Simulation summary

compound, symmetry, case, method, mean outward shift of the defect site's first shell of neighbours [Å], largest shift of a host atom [Å]
ZrCuSi2, P4/nmm, "neutral Si vacancy (4-fold site), 32-atom cell", PBEsol, -0.074, 0.074